DFT results

crystal & symmetry & method & maximum principal value of the vanadium Born effective charge tensor [e] \\
\hline
Mg3VO4 & Pm-3m & derived from Berry phases for the Born charges (r2SCAN+U) & 1.81 \\